First-principles data

Calculations on cyclo[CCHCHCHCH] on Si/Ti-terminated (131)-oriented TiSi2 (C54 structure type, axes chosen so that a < b < c) with optB88-vdW//rev-vdW-DF2 (remark: the same calculation in rev-vdW-DF2 missed its lab check) yield a formation energy (against CH4(g) and H2(g)) of 4.17 eV. Calculations on H_i near the o-HfO2(100)/a-SiO2 interface (6.4 Å into the amorphous SiO2 from interface 1, bonded to 1 O at charge +1, bonded to 1 Si at charge -1, Fermi level at the VBM of orthorhombic HfO2, against H2 molecules) with HISS (remark: one site in one model; not checked against measurements) yield a formation energy (charge +1) of -3.08 eV. With HISS, we obtain for interstitial-type C defect near the boundary of non-crystalline HfO2 on non-crystalline InGaZn4O7 (4.3 Å into the amorphous HfO2 from interface 1, bonded to 3 O at charge +4, bonded to 1 Hf + 2 O at charge +2, Fermi level at the VBM of amorphous InGaZn4O7, against graphite) (remark: one site in one model; not converged with the cell's size; not checked against measurements) a formation energy (charge +2) of -3.98 eV. Calculations on CHOH adsorbed on Ru(10-15) precovered with 1.8 (Cp) per nm² (1.69 nm² cell) with r2SCAN+rVV10//rev-vdW-DF2 (remark: the same calculation in rev-vdW-DF2 missed its lab check on clean surfaces) yield a formation energy (against CH4(g), H2O(g) and H2(g)) of 0.86 eV.